GGA-PBE gives a Te_Cl center in PbClI [Pnma] (1/8 substitution) a cell spin magnetic moment of 0.999 μ_B and a maximum spin magnetic moment on a single atom of 0.320 μ_B.
GGA-PBEsol gives a neutral V_Mn center in MnS [R-3m] (28-atom supercell) (remark: doubtful: the moment doesn't fit the electron count, so bands are partly filled on this k-mesh) a cell spin magnetic moment of 4.17 μ_B and a maximum spin magnetic moment on a single atom of 4.016 μ_B.
GGA-PBEsol gives a neutral V_Li center (site 2 of 3) in layered MnLi2O3 [C2/m] (36-atom supercell) (remark: doubtful) a cell spin magnetic moment of 0.001 μ_B and a maximum spin magnetic moment on a single atom of 2.259 μ_B.
GGA-PBE gives a neutral Ta_i center in TaLaBa2O6 [Pm] (30-atom supercell) a cell spin magnetic moment of 0.999 μ_B and a maximum spin magnetic moment on a single atom of 0.396 μ_B.
GGA-PBE predicts that a Mn_V center in VTiO3 [R-3] (1/8 substitution) has a cell spin magnetic moment of 2 μ_B and a maximum spin magnetic moment on a single atom of 4.116 μ_B.
HSE06@PBE gives a neutral In vacancy in InPS4 [I-4] (30-atom cell) (remark: doubtful) a cell spin magnetic moment of 1 μ_B and a maximum spin magnetic moment on a single atom of 0.191 μ_B.
GGA-PBEsol gives a Sb_Se center (site 3 of 5) in a sheet of Sn3SSe5 (1/15 substitution) (remark: doubtful) a cell spin magnetic moment of 1 μ_B.
GGA-PBEsol gives a neutral V_Li center in tetragonal InLiO2 (+1.2% biaxial strain in the (001) plane, 32-atom supercell) a cell spin magnetic moment of 0.999 μ_B and a maximum spin magnetic moment on a single atom of 0.132 μ_B.
r²SCAN predicts that a neutral V_N center (site 1 of 2) in β-NaFeO2-type MgSiN2 (32-atom supercell) has a cell spin magnetic moment of 1 μ_B and a maximum spin magnetic moment on a single atom of 0.071 μ_B.
PW91 predicts that a neutral As vacancy in In3P2As [I-4m2] (30-atom cell) (remark: doubtful: the moment doesn't fit the electron count, so bands are partly filled on this k-mesh) has a cell spin magnetic moment of 0.748 μ_B and a maximum spin magnetic moment on a single atom of 0.082 μ_B.
TPSS predicts that Ag substituting for Si in TiSiO4 [Cmmm] (1 in 4) (remark: doubtful) has a cell spin magnetic moment of 0.500 μ_B and a maximum spin magnetic moment on a single atom of 0.173 μ_B.
GGA-PBE gives a neutral Tl_i center in TlI [I4/mmm] (+1% biaxial strain in the (001) plane, 32-atom supercell) (remark: doubtful) a cell spin magnetic moment of 0.200 μ_B and a maximum spin magnetic moment on a single atom of 0.025 μ_B.
GGA-PBEsol gives a Ga_Si center (site 1 of 2) in GeSi3O8 [C2] (1/12 substitution) a cell spin magnetic moment of 1 μ_B and a maximum spin magnetic moment on a single atom of 0.131 μ_B.
GGA-PBEsol predicts that a Si_B center in tetragonal LiBO2 (1/8 substitution) has a cell spin magnetic moment of 0.968 μ_B and a maximum spin magnetic moment on a single atom of 0.110 μ_B.
GGA-PBEsol gives a neutral V_Sb center in AlSb [Cmc21] (+0.5% biaxial strain in the (11-20) plane, 32-atom supercell) (remark: doubtful) a cell spin magnetic moment of 0.493 μ_B and a maximum spin magnetic moment on a single atom of 0.028 μ_B.
r²SCAN predicts that a Ge_N center in NaNO3 [C2/c] (1/6 substitution) has a cell spin magnetic moment of 1 μ_B and a maximum spin magnetic moment on a single atom of 0.223 μ_B.